First-principles data

Compound & System & Theory & Remark & Initial-state chemical shift of the O 1s binding energy from its mean in the defect-free film [eV] & O 1s binding energy shift in the initial-state approximation, relative to the same atom without the defect [eV] \\
\hline
amorphous In-Ga-Zn oxide (In:Ga:Zn = 2:3:1) & O atom (bonded to 1 In and 2 Ga; 3.88 Å from the defect) at an O vacancy holding one H (charge -1; as H on metal; the missing O was bonded to 2 In, 1 Ga and 1 Zn; nearest metals In at 1.7 Å, Zn at 2.2 Å, Ga at 2.3 Å, In at 3.1 Å and Ga at 3.4 Å) & DFT (r2SCAN) & not checked against measurements; a learned potential made the glass; it may ionize in a larger cell; metals trap two of the electrons, and in HSE06 such forms are almost never as stable as charge +1; without the cell's charged background, about 0.2 eV higher per unit of positive charge; with the core hole its sign may differ & -0.48 & -0.15 \\
non-crystalline Ga-Zn oxide of metal composition Ga:Zn = 2:1 & O atom (bonded to 2 Ga and 1 Zn; 2.80 Å from the defect) at interstitial H (charge -1; as a hydroxyl; nearest metals Ga at 2.4 Å, Zn at 2.5 Å, Ga at 2.7 Å, Zn at 2.8 Å and Ga at 2.9 Å) & DFT (r2SCAN) & not checked against measurements; a learned potential made the glass; metals trap two of the electrons; includes a lasting rearrangement of the glass; without the cell's charged background, about 0.2 eV higher per unit of positive charge; with the core hole its sign may differ & -0.28 & -0.30 \\
amorphous In-Ga-Zn oxide (In:Ga:Zn = 10:1:1) & O atom (bonded to 2 In and 1 Ga; 3.20 Å from the defect) at an O vacancy with one H 3.1 Å away (charge -1; as H on metal; the missing O was bonded to 4 In; the metals nearest to the vacant site are In at 1.7 Å, In at 1.9 Å, In at 2.2 Å, In at 3.1 Å and In at 3.7 Å) & DFT (r2SCAN) & not checked against measurements; a learned potential made the glass; it may ionize in a larger cell; metals trap two of the electrons, and in HSE06 such forms are almost never as stable as charge +1; without the cell's charged background, about 0.2 eV higher per unit of positive charge; with the core hole its sign may differ & -0.14 & -0.01 \\
non-crystalline In-Ga oxide of metal composition In:Ga = 1:5 & O atom (bonded to 1 In and 2 Ga; 2.31 Å from the defect) at an O vacancy (charge +2; the missing O was bonded to 1 In and 2 Ga; nearest metals Ga at 1.7 Å, Ga at 2.3 Å, In at 2.5 Å, Ga at 3.0 Å and Ga at 3.2 Å) & DFT (r2SCAN) & not checked against measurements; a learned potential made the glass; without the cell's charged background, about 0.2 eV higher per unit of positive charge; with the core hole its sign may differ & 0.11 & 0.29 \\